We ran r²SCAN+rVV10 on a neutral Ca atom on Ga's site in clean GaN(10-10) (1.32 nm² cell) and found that its mean Ca–host bond length with Ca one atomic layer below the topmost layer is 2.25 Å, its avg. Ca-host bond length (Ca in atomic layer 3) is 2.40 Å, its mean length of the Ca atom's bonds to the host (in the fourth atomic layer) is 2.23 Å and its mean Ca-host bond distance (Ca in the 6th atomic layer) is 2.39 Å.